Compound  System  Method  Remark  Result
reaction SiH$_4$* + Cl* → SiH$_3$* + HCl* on Ir(111) precovered with 7.8 Cl per nm²  supercell area of 1.03 nm²  rev-vdW-DF2  this method missed its lab check on clean surfaces' barriers; a bond is so stretched that an adsorbate may be little more than its pieces; the layer rearranges into a higher form than its reference, and a lower one may exist; an adsorbed state may be short-lived; the search may have missed a lower arrangement of the layer; only an estimate, as no saddle converged; the top lies below the separated reactants or products  E$_a$,rev (from separately adsorbed products) 0.67 eV
splitting of surface-bound SiH$_2$I$_2$ into adsorbed SiHI$_2$ and one hydrogen adatom on the silicon-terminated (112) face of tetragonal MoSi$_2$ precovered with 5.6 iodine atoms per square nanometer  supercell area of 1.24 nm²  optB88-vdW//rev-vdW-DF2  the same calculation in rev-vdW-DF2 missed its lab check on clean surfaces' barriers; the surface itself rearranges; the layer rearranges into a higher form than its reference, and a lower one may exist; the barrier may be far too high, as the path may not begin at the reactant's lowest pose; the search may have missed a lower arrangement of the layer  E$_a$,rev (from separately adsorbed products) 1.28 eV
reaction Ti(N(CH3)2)4* → Ti(N(CH3)2)3* + N(CH3)2* on Si-terminated C54-TiSi2(111) precovered with 8.8 Si per nm²  supercell area of 1.82 nm²  optB88-vdW//rev-vdW-DF2  the same calculation in rev-vdW-DF2 missed its lab check on clean surfaces' barriers; the surface itself rearranges; the barrier may be far too high, as the path may not begin at the reactant's lowest pose; the search may have missed a lower arrangement of the layer  E$_a$,rev (from separately adsorbed products) 0.93 eV
reaction CH$_3$OH* + Cl* → CH$_3$O* + HCl* on Mo(110) precovered with 8.9 Cl per nm²  supercell area of 1.12 nm²  r2SCAN+rVV10//rev-vdW-DF2  the same calculation in rev-vdW-DF2 missed its lab check on clean surfaces' barriers; the layer rearranges into a higher form than its reference, and a lower one may exist; the saddle has no imaginary mode on a rigid slab  E$_a$,rev (from separately adsorbed products) 0.83 eV
reaction Si2H6* → 2 SiH3* on Ni/Si-terminated NiSi(111) precovered with 1.9 dmap per nm²  1.54 nm² cell, dmap: 1-dimethylamino-2-propoxide  r2SCAN+rVV10//rev-vdW-DF2  the same calculation in rev-vdW-DF2 missed its lab check on clean surfaces' barriers; the layer has a lower arrangement that the search missed  E$_a$,rev (from separately adsorbed products) 2.05 eV; saddle-point energy with respect to the gaseous reactant -0.15 eV
reaction SiH2I2* → SiH2I* + I* on Si-terminated CoSi2(111) precovered with 2.7 Me-amd per nm²  1.49 nm² cell, Me-amd: N,N'-dimethylacetamidinate  rev-vdW-DF2  this method missed its lab check on clean surfaces' barriers; the layer rearranges into a lower form than its reference; an adsorbed state may be short-lived; the layer has a lower arrangement that the search missed; the barrier may be too low, as DFT didn't follow the whole path  E$_a$,rev (from separately adsorbed products) 1.87 eV